Computed values

| Formula | Symmetry | System | expt. | Method | Result |
|---|---|---|---|---|---|
| AlZn₂Au₂ | - | (010)-oriented film, with a thickness of about 14 Å, orientation given in the ordered crystal's own axes | - | PBEsol | lattice parameter a 4.376 Å; b-axis length 5.280 Å; average distance from each atom to its closest neighbor 2.596 Å; vertical distance between the top and bottom atoms 12.59 Å |
| NiCrF₆ | R3̄, no. 148 | substitutional chlorine impurity at the fluorine site, substituted fraction x = 1/24 | - | r²SCAN | lattice parameter a 4.978 Å; unit cell dimension c 13.27 Å; ⟨d⟩ from the doped site to its 2 NNs 2.204 Å; per-atom volume change ΔV/V_0 4.213 % |
| WVGeSi₃ | P4mm, no. 99 | - | - | r²SCAN | lattice parameter a 3.198 Å; unit cell dimension c 7.877 Å |
| Co₃CeB₂ | P6/mmm, no. 191 | - | a = 5.057 Å (298 K) | PBEsol | lattice parameter a 4.975 Å; unit cell dimension c 2.986 Å |
| Al₇RhRu₆ | P4/mmm, no. 123 | substitutional nickel impurity at the ruthenium site (site 3 of 3), with 16.7% nickel | - | r²SCAN | lattice parameter a 2.979 Å; unit cell dimension c 20.61 Å; ⟨d⟩ from the doped site to its 8 NNs 2.531 Å; per-atom volume change ΔV/V_0 -1.446 % |
| YSi3 | I4/mmm | Cd substituting for Y (site 2 of 2), 1 in 8 | - | r²SCAN | lattice parameter a 7.217 Å; unit cell dimension c 10.88 Å; ⟨d⟩ from the doped site to its 12 NNs 3.126 Å; per-atom volume change ΔV/V_0 0.360 % |
| Nb₃N | Pnma, no. 62 | substitutional titanium impurity at the niobium site (14-fold site), substituted fraction x = 1/24 | - | r²SCAN | lattice parameter a 5.523 Å; b-axis length 7.992 Å; unit cell dimension c 5.464 Å; ⟨d⟩ from the doped site to its 2 NNs 2.129 Å; per-atom volume change ΔV/V_0 -0.349 % |
| Al₃In₂PAs₄ | I4̄m2, no. 119 | substitutional antimony impurity at the arsenic site (site 1 of 2), substituted fraction x = 1/12 | - | r²SCAN | lattice parameter a 4.121 Å; unit cell dimension c 29.22 Å; ⟨d⟩ from the doped site to its 4 NNs 2.687 Å; per-atom volume change ΔV/V_0 1.613 % |
| PtSeTe | P3̄m1, no. 164 | substitutional bismuth impurity at the tellurium site, with 12.5% bismuth | - | r²SCAN+D3(BJ) | lattice parameter a 3.910 Å; unit cell dimension c 10.36 Å; ⟨d⟩ from the doped site to its 3 NNs 2.731 Å; per-atom volume change ΔV/V_0 0.258 % |
| InZn₃AgS₅ | P1, no. 1 | substitutional chlorine impurity at the sulfur site (site 5 of 10), substituted fraction x = 1/20 | - | HSE06 | lattice parameter a 6.452 Å; b-axis length 6.886 Å; unit cell dimension c 10.53 Å; ⟨d⟩ from the doped site to its 4 NNs 2.675 Å; per-atom volume change ΔV/V_0 1.251 % |
| LaCaN₄ | C2, no. 5 | substitutional sodium impurity at the calcium site, substituted fraction x = 1/4 | - | r²SCAN | lattice parameter a 6.499 Å; b-axis length 4.074 Å; unit cell dimension c 6.531 Å; ⟨d⟩ from the doped site to its 10 NNs 2.662 Å; per-atom volume change ΔV/V_0 0.592 % |
| In₃P₂As | P4̄m2, no. 115 | substitutional iron impurity at the indium site (site 2 of 3), substituted fraction x = 1/24 | - | r²SCAN | lattice parameter a 4.212 Å; unit cell dimension c 17.82 Å; ⟨d⟩ from the doped site to its 4 NNs 2.416 Å; per-atom volume change ΔV/V_0 -1.066 % |
| AlRh₄Y₂Ge₃ | P4̄m2, no. 115 | substitutional gold impurity at the rhodium site (site 1 of 3), with 25% gold | - | r²SCAN | lattice parameter a 4.125 Å; unit cell dimension c 10.54 Å; ⟨d⟩ from the doped site to its 4 NNs 2.558 Å; per-atom volume change ΔV/V_0 2.646 % |
| MoRh2Cu | I4/mmm | - | - | r²SCAN | lattice parameter a 3.871 Å; unit cell dimension c 7.291 Å; mass per unit volume 11.11 g/cm³; average distance from each atom to its closest neighbor 2.659 Å; smallest interatomic separation 2.659 Å |
| LaPt4Ag | F-43m | Zn substituting for Ag, 1 in 8 | - | r²SCAN | lattice parameter a 7.634 Å; ⟨d⟩ from the doped site to its 16 NNs 3.192 Å; per-atom volume change ΔV/V_0 -0.117 % |
| InNb₃ | P4/mmm, no. 123 | substitutional tin impurity at the indium site, substituted fraction x = 1/8 | - | r²SCAN | lattice parameter a 3.443 Å; unit cell dimension c 6.357 Å; ⟨d⟩ from the doped site to its 14 NNs 3.140 Å; per-atom volume change ΔV/V_0 -0.057 % |